First-principles data

According to TASK, In on As's site near the interface of HfO2 on In-terminated InAs(001) (5.0 Å into the InAs from interface 2, the lower cation-terminated (001) face of InAs against HfO2, at a site bonded to 4 In) (remark: one site in one model; shallow levels aren't counted) has an energetically favoured charge state with EF at the top of the InAs valence band of 1 e and a thermodynamically stable charge state at EF = E_CBM in InAs of -1 e.